Simulation summary

We ran r2SCAN on the Ti_Mo–F_Mo pair (with F off-center) in Mo (Im-3m) (108-site supercell, pair separation 3.38 Å, lattice-site separation 2.73 Å, no common host neighbors, F coordinated by 5 Mo) (remark: this method missed its lab check on indium's pairs in Cu and Ag; may include binding to the vacancy beside F) and found that its binding energy (positive for attraction) is -0.181 eV.
When the etch step CH3F(g) → CH3 (on 1 O) + F (on 3 Y) (CH3F breaking its C-F bond) on clean bixbyite Y$_2$O$_3$(111) surface (A$_{cell}$ = 1.94 nm²) is calculated with HSE06-D3(BJ)//r²SCAN+rVV10 (remark: not checked against measurements), the energy barrier from the adsorbed reactants to the transition state is 1.79 eV, the ΔE‡ measured from the separated reactants is 1.08 eV and the reverse activation barrier is 4.00 eV.
We ran rev-vdW-DF2 on an isolated Mg adatom on clean m-HfO$_2$(-111) (unreacted adsorbed state) (remark: the same calculation in r2SCAN+rVV10 missed its lab check; rests on an intact structure that is metastable against reacting with the surface) and found that its E$_{bind}$ vs. free atom (> 0 if bound) is 0.77 eV.
When S on C's site next to a vacancy of Si in 4H-SiC (P63mc) (on the hexagonal site of Si and the quasi-cubic site of C, net spin 1 μB at charge +1 and 2 μB at charge 0) is calculated with HISS (remark: the spin is unsure; may be a broken-symmetry spin state; such values missed their lab check), the vertical emission energy for radiative electron capture at charge state +1 is 1.50 eV, the vertical absorption energy for exciting an electron from the defect at charge 0 to the conduction band is 2.39 eV, the E$_{em}$^vert (h⁺ capture, initial q = 0) is 1.29 eV and the vertical absorption energy for exciting a valence band electron to the defect at charge +1 is 2.18 eV.
When the reaction Rh(MeCp)(chd)* → Rh(cyclo[CH2CHCHCHCHCH])(MeCp)* + H* on Rh(211) precovered with 7.9 NH per nm² (1.78 nm² cell, chd: 1,3-cyclohexadiene) is calculated with optB88-vdW//rev-vdW-DF2 (remark: the same calculation in rev-vdW-DF2 missed its lab check on clean surfaces' barriers; the barrier may be too low, as DFT didn't follow the whole path; it binds differently on the clean surface; the clean surface's value is doubtful), the TS energy shift, covered minus clean surface, gas-referenced is 3.89 eV.
When an O atom (bonded to 3 Ga; 2.79 Å from the defect) (the lower in coupling of 2 such) at an O vacancy with two H 3.4 and 5.8 Å away (charge +2; as one H on metal and a hydroxyl; the missing O was bonded to 2 Ga and 1 Zn; the metals nearest to the vacant site are Ga at 1.7 Å, Ga at 2.0 Å, Zn at 2.2 Å, Ga at 3.3 Å and Zn at 3.4 Å) in amorphous Ga-Zn oxide (Ga:Zn = 2:1) is calculated with HSE06 on r²SCAN geometries (remark: such values missed their lab check; a learned potential made the glass; includes a lasting rearrangement of the glass), the C_Q(¹⁷O) is 5.73 MHz.
We ran HSE06 on B on Si's site next to F on O's site in HfSiO4 (I41/amd) (charge +1, spin 1/2, about Cs symmetry, nucleus: O with 1 Si at 1.63 Å and 2 Hf at 2.09 to 2.34 Å, 2.85 Å from the atom with the most spin, mean of 2 alike) and found that its isotropic hyperfine interaction with the oxygen-17 nucleus is -3.37 MHz, its anisotropic ¹⁷O hyperfine coupling constant b (A∥ = a + 2b) is -3.63 MHz, its net spin within the atom's Voronoi cell is 0.019 electrons, its net s-electron spin within the atom's projector augmented-wave sphere is 0.001 electrons and its integrated p spin density inside the atomic PAW sphere is 0.017 electrons.
When the gas-phase ligand exchange Si(CH2CH3)2(CH3)2 + Zn(C2H5)2 → Si(CH2CH3)3(CH3) + Zn(C2H5)(CH3) is calculated with ωB97X-D3(BJ), the ΔS of reaction at 1 bar and 298 K is -0.4 J/(mol K) and the zero-point energy difference (products minus reactants) is -0.4 kJ mol⁻¹.
When the reaction MoCl5* → MoCl4* + Cl* on Si-terminated tetragonal MoSi2(112) precovered with 5.6 I per nm² (1.24 nm² cell) is calculated with rev-vdW-DF2 (remark: this method missed its lab check on clean surfaces' barriers; the surface itself rearranges; the layer rearranges into a higher form than its reference, and a lower one may exist; the search may have missed a lower arrangement of the layer; any barrier to entering the layer is left out), the energy of the activated complex relative to the reactant in the gas phase is -0.78 eV.
When the reaction Al(N(CH3)2)3Cl* → Al(N(CH3)2)3* + Cl* on Al/Cu-terminated θ-CuAl2(101) is calculated with harmonic transition-state theory on optB88-vdW//rev-vdW-DF2 (remark: the same calculation in rev-vdW-DF2 missed its lab check on barriers), the log10 of the reverse reaction rate per site in s⁻¹ at unit coverages and 300 °C is 4.6.
When Ge (Fd-3m) with Mg on 1.56% of the Ge sites (6.8×10²⁰ cm⁻³) (periodic array of neutral dopants, at the undoped r2SCAN lattice, no spin-orbit coupling, conduction band edge taken at L) is calculated with TASK on r²SCAN geometries (remark: not checked against measurements; the band is ill-defined at some k-points; the mass is rough, as the band is strongly mixed), the relative band velocity at E$_F$ (doped/undoped, with the dopant-array band-folding correction) is 0.86.
When N on C's site next to a vacancy of C in C (Fd-3m) (net spin 0 μB at charge +1 and 1 μB at charge 0) is calculated with HISS (remark: may be a broken-symmetry spin state), the ΔQ (+1/0) is 0.32 amu^½ Å and the largest shift in atomic position between the relaxed +1 and 0 charge states is 0.04 Å.
When a top Mg atom (originally bonded to 3 O and 3 F) on fluorinated MgO(111), with 13.1 F per nm² (1.22 nm² slab cell) is calculated with r²SCAN+rVV10, the QTAIM charge of the Mg atom is 1.76 e and the shortest bond length between the Mg atom and the surface is 1.96 Å.
We ran r2SCAN on an O atom (bonded to 1 In, 1 Ga and 1 Zn; 2.99 Å from the defect) at two interstitial H from a split H2 (charge 0; as one H on metal and a hydroxyl; the metals nearest to either H are Zn at 1.6 Å, In at 2.7 Å, In at 2.8 Å, Zn at 2.8 Å and In at 3.1 Å) in amorphous In-Ga-Zn oxide (In:Ga:Zn = 2:1:2) (remark: not checked against measurements; a learned potential made the glass; with the core hole its sign may differ) and found that its O 1s BE shift (initial state only) vs. mean O BE of the defect-free film is -0.34 eV and its O 1s binding energy shift in the initial-state approximation, relative to the same atom without the defect is 0.20 eV.
We ran HSE06 on r²SCAN+rVV10 geometries on Ba-substituted polar orthorhombic Hf$_{0.5}$Zr$_{0.5}$O$_2$ with Ba on 3.12% of cation sites and 1.56% of the O sites vacant to compensate it (ε = 0% (biaxial), (111) film, Zr$_{16}$Hf$_{15}$BaO$_{63}$ SQS supercell, uniform P reversal along the tetragonal-mediated path) (remark: not checked against measurements) and found that its activation barrier for ferroelectric switching is 61.3 meV per formula unit.
When a Ga atom (bonded to 5 O at 1.87 to 2.11 Å) in In-Ga-Zn oxide (amorphous, 3:2:1 metal atomic ratio) (defect-free, melt-quenched sample 7) is calculated with r²SCAN with semicore states (remark: such values missed their lab check; a learned potential made the glass), the C_Q(⁷¹Ga) is -11.8 MHz.
We ran r²SCAN+rVV10//rev-vdW-DF2 on the reaction Ir(C2H4)2(acac)* → Ir(C2H4)2* + acac* on Ir(211) precovered with 7.7 CO per nm² (1.82 nm² cell, acac: acetylacetonate) (remark: the same calculation in rev-vdW-DF2 missed its lab check on clean surfaces' barriers; the barrier may be too high, as the path starts above the reactants' lowest state; DFT didn't follow the whole path; it binds differently on the clean surface) and found that its TS energy shift, covered minus clean surface, gas-referenced is 2.56 eV.
We ran PBEsol on the band of the symmetric C-H stretch of CH3 bonded to Ga (one mode per cell) at the reacting site after the step AlMe2* → AlMe* + Me* (earlier: AlMe3 monomer dissociates at its bond to Me) on bare a-InGaZnO$_4$ (amorphous InGaZnO$_4$) surface (1.2 nm² per periodic cell) (remark: such values missed their lab check in r2SCAN+rVV10; one small patch, and a learned potential made the glass; the product may have lower forms) and found that its harm. freq. is 2962 1/cm.
When an isolated slab of 6 cation layers cleaved from bulk rutile GeO$_2$ (P42/mnm) along the (110) plane (2x1 cell, bare film, Y-doped at 2 Ge sites with 1 O vacancy, cell area 36 Å², dopants in the 2nd cation layer) is calculated with LDA on r²SCAN+rVV10 geometries (remark: the same calculation in r2SCAN+rVV10 missed its lab check), the E$_{seg}$(Y) relative to the slab's central layers (negative means segregation is preferred) is -0.258 eV per Y.
When a capacitor at V = 0 (film: wurtzite Al$_{0.75}$Y$_{0.25}$N (0001), both electrodes: ZrN (111) with N termination) (single-domain film of 8 cation layers, zigzag-chain ordering of the minority cation, NaCl-type ZrN coherently strained to the film) is calculated with LDA on r²SCAN+rVV10 geometries (remark: the same calculation in HSE06 missed its lab check; an electrode reconstructed; an interface reacted), the Schottky barrier for electrons Φ$_{Bn}$ (P away from the contact) is 2.48 eV, the conduction-band offset from the electrode Fermi level (P toward the interface) is 1.73 eV, the φ$_{Bp}$ at the interface where P points from the electrode into the film is 0.34 eV and the p-type Schottky barrier with polarisation pointing towards the interface is 1.09 eV.
When Pca2₁ ZrO$_2$ with Mg on 3.12% and Ta on 6.25% of the cation sites (zero stress, single Zr$_{29}$Ta$_2$MgO$_{64}$ SQS, lowest-energy unconstrained switching path found, 32 f.u. reversed) is calculated with HSE06 on r²SCAN+rVV10 geometries, the calculated energy band gap (at the transition state) is 5.50 eV.
When the aqueous cleavage of the Si-B bond of Si(OH)3-BH3⁻ (a cluster model of boron-doped silicon) by F⁻ (dissociative reaction path, 1 M etchant, 3 added explicit waters) is calculated with LC-ωPBE-D3(BJ)/SMD//B3LYP-D4 (remark: this method missed its lab check; continuum solvation is poor at so high a charge), the activation free energy at 25 °C (largest rise from the reactants or any earlier minimum) is 153.7 kJ mol⁻¹ and the log10 of the pseudo-first-order Eyring rate constant per bond in s⁻¹ at 25 °C and 1 mol/L etchant is -14.1.
When the short-circuited W(110)/Pca2_1-Hf$_{0.5}$Zr$_{0.5}$O$_2$(001)/W(110) heterostructure (8 cation planes thick, ordered alloy, bcc W strained to fit the film, abrupt single-domain model, polarization counted from cubic fluorite, with Sr in place of all the outermost cations and 1 O removed for each outermost cation at its top interface, polarized toward the top interface) is calculated with r²SCAN+rVV10 (remark: not checked against measurements; the film became distorted at an interface), the P$_z$(film center)/P$_z$(bulk) is 120 %.
We ran CCSD(T)//ωB97X-D3(BJ) on the gas-phase oxidative addition Ir(MeCp) + GeH4 → IrH(GeH3)(MeCp) (remark: the same calculation in ωB97M-V missed its lab check on transition metals' reaction enthalpies; strong spin-orbit coupling is left out) and found that its enthalpy of reaction at 298 K is -323.7 kJ mol⁻¹.